compound, space group, system, method, remark, result, experimental value
TaSi₂C₂Sn, "Imm2, #44", -, MACE-MPA-0 (machine-learned potential), without LO-TO splitting, highest zone-center phonon frequency 665 cm⁻¹, -
Cd₆S₅Se, "P3m1, #156", -, PET-MAD-S 1.6 (machine-learned potential), -, formation energy -0.81 eV per atom, -
Pt₃GeSe₄, -, 2D form, DFT-PBE, doubtful, ionization potential 5.47 eV, -
platinum dialuminide, "Fm-3m, #225", lattice fixed to that of PtIn₂, DFT-r2SCAN, -, density of states within about 0.2 eV of the Fermi level 0.436 states/eV per atom; mean Fermi velocity 9.720 10⁵ m/s, -
1T-palladium ditelluride, -, -, DFT-PBEsol, -, density of states within about 0.2 eV of the Fermi level 0.487 states/eV per atom; mean Fermi velocity 6.651 10⁵ m/s, -
vanadium diselenide, -, "2D form, lattice fixed to that of VS₂", LDA (VWN), -, net magnetic moment 0.25 μB per atom, -
Ge₇C, "Amm2, #38", -, DFT-PBE, -, density of states within about 0.2 eV of the Fermi level 0.130 states/eV per atom, -
ordered MgS₀.₆Se₀.₄, "I-4m2, #119", -, DFT (LDA), doubtful: it includes the strain energy of another functional's geometry, formation energy -1.33 eV per atom, -
Si₂CGe, "R3m, #160", -, DFT-r2SCAN, doubtful: it includes the strain energy of another functional's geometry, formation energy 0.36 eV per atom, -
AlGaInP₃, "Cm, #8", -1.5% axial strain in the [010] direction, HSE06@PBE, -, calculated smallest direct gap 2.227 eV, -
ScYN₂, "P4/mmm, #123", -, vdW-DF2, -, formation energy -2.08 eV per atom, -
TiTaSi4, C2/m, "+1% biaxial strain in the (001) plane, other dimensions held", DFT-PBEsol, -, mean distance to the nearest neighbour 2.504 Å; shortest distance from Ti to its first shell of neighbours 2.586 Å; longest distance from Ti to its first shell of neighbours 2.863 Å, -
rutile germanium oxide, -, (001)-plane biaxial strain: -3%, DFT-PBE, -, calculated smallest direct gap 1.487 eV, "unstrained GeO2 (rutile, P42/mnm): band gap 4.68 eV"
Ba2ZrPbO6, P4/mmm, +3% uniaxial strain along [001], GW (G0W0@PBE), -, calculated band gap 0.53 eV, -
CoFeB₂, "P2₁/m, #11", +3% axial strain in the [100] direction, DFT-PBE, -, lattice constant a 4.079 Å; lattice constant b 2.982 Å; lattice constant c 5.217 Å; density 7.139 g/cm³; mean distance to the nearest neighbour 1.962 Å; shortest distance from B to its first shell of neighbours 1.804 Å, -
WHfO₅, "Pm, #6", "(100) in-plane biaxial strain of +1.5%, no out-of-plane cell relaxation", DFT-PBE, -, mean distance to the nearest neighbour 1.918 Å; shortest distance from O to its first shell of neighbours 1.808 Å; longest distance from O to its first shell of neighbours 2.187 Å, -
W₂Zr₃HfN₆, "P-3m1, #164", -, MACE-MPA-0 (machine-learned potential), -, lowest optical phonon at the zone centre (negative if imaginary) 47.78 cm⁻¹, -
PtSrBaO₄, "I4mm, #107", -, DFT-PBEsol, doubtful, density of states within about 0.2 eV of the Fermi level 0.193 states/eV per atom, -
rhenium ditelluride, "P-3m1, #164", -, revPBE, -, density of states within about 0.2 eV of the Fermi level 0.624 states/eV per atom; mean Fermi velocity 3.559 10⁵ m/s; spin polarisation near the Fermi level 60.12 %; largest spin moment on one atom 0.987 μB, -
TiHfZr₂O₈, "Immm, #71", (001)-plane biaxial strain: +1.6%, PET-MAD-S 1.6+D3(BJ) (machine-learned potential), -, "energy relative to the unstrained cell 11.12 meV/atom; mean in-plane stress, positive in tension 8.936 GPa", -
Ge₂Ga₂S₅, "P-3m1, #164", -, DFT-r2SCAN, -, density of states within about 0.2 eV of the Fermi level 0.083 states/eV per atom, -
hexagonal tungsten mononitride, "P-6m2, #187", -, AM05, -, density of states within about 0.2 eV of the Fermi level 0.517 states/eV per atom; mean Fermi velocity 7.021 10⁵ m/s, -
MoHf₃N₄, "Cmmm, #65", -, DFT-PBEsol, without LO-TO splitting, highest zone-center phonon frequency 566 cm⁻¹, -
AuPt, "P4/mmm, #123", -, RPBE, doubtful, density of states within about 0.4 eV of the Fermi level 0.817 states/eV per atom; energy relative to the R-3m order 54.23 meV/atom, -